Computed values

1. β-Si3N4(0001) with 6.0 Si-H and 6.0 NH per nm², aniline adsorbed, 1.50 nm² cell: transition-state theory on rev-vdW-DF2//r2SCAN+rVV10 (remark: not checked against measurements) Arrhenius parameter E_a of molecular desorption at 250 °C 0.48 eV, log10 k_des (k_des in s⁻¹) for desorption of the intact molecule at 150 °C 11.1, log10 k_des (k_des in s⁻¹) for desorption of the intact molecule at 250 °C 12.3, log10 k_des (k_des in s⁻¹) for desorption of the intact molecule at 350 °C 13.0
2. methylated a-SiO₂ slab modeling SiOCH, bearing 2.8 Si-CH₃ groups and 1.4 OH groups per nm², SiH2I2 adsorbed, 1.45 nm² surface unit cell: transition-state theory on ωB97M-V//r2SCAN+rVV10 (remark: not checked against measurements; one patch of a glass that a learned potential made; the slab may have a lower form) Arrhenius parameter E_a of molecular desorption at 250 °C 0.54 eV, log10 k_des (k_des in s⁻¹) for desorption of the intact molecule at 150 °C 10.5, log10 k_des (k_des in s⁻¹) for desorption of the intact molecule at 250 °C 11.8, log10 k_des (k_des in s⁻¹) for desorption of the intact molecule at 350 °C 12.6, log10 k_des (k_des in s⁻¹) for desorption of the intact molecule at 450 °C 13.2
3. pristine W(110), HfCl4 adsorbed on a full inhibitor layer of (dimethylamino)dimethyl(octyl)silane (bound by SiMe2(nOct)(NMe2) → SiC11H26N* + CH3*; 1.3 per nm²), 1.48 nm² surface unit cell: transition-state theory on r2SCAN+rVV10 (remark: not checked against measurements; it binds more strongly between the inhibitors; rates may be too high at low temperature; with estimated vibrations) Arrhenius parameter E_a of molecular desorption at 250 °C 0.42 eV, log10 of the pre-exponential factor for molecular desorption in s⁻¹ at 250 °C 16.5, log10 k_des (k_des in s⁻¹) for desorption of the intact molecule at 150 °C 11.4, log10 k_des (k_des in s⁻¹) for desorption of the intact molecule at 250 °C 12.4, log10 k_des (k_des in s⁻¹) for desorption of the intact molecule at 350 °C 13.0